Computed values

When Rb₃LuCl₆ (R3̄, no. 148) is calculated with HISS, the bulk elastic modulus is 15 GPa.

We ran PET-OMAD-S+D3(BJ) (machine-learned potential) on Sr₃AsBr₃ (Pm3̄m, no. 221) and found that its bulk elastic modulus is 35 GPa.

When Y₂Rh₂In (Immm, no. 71) is calculated with PET-OMat-S (machine-learned potential), the bulk elastic modulus is 98 GPa.

We ran DFT (PBEsol) on Ga4Al2BAs7 (R3m) and found that its bulk elastic modulus is 75 GPa.

We ran DFT (PBEsol) on SrCaAlTaO₆ (F4̄3m, no. 216) and found that its bulk elastic modulus is 185 GPa.

When In2Al2SbAs3 (Cm) is calculated with DFT (PBEsol), the bulk elastic modulus is 59 GPa.

We ran PET-OMAD-S (machine-learned potential) on CaCu₂In (P4/mmm, no. 123) and found that its bulk elastic modulus is 60 GPa.

When La₂NiGe₃ (Pmm2, no. 25) is calculated with PET-OMat-S (machine-learned potential), the bulk elastic modulus is 77 GPa.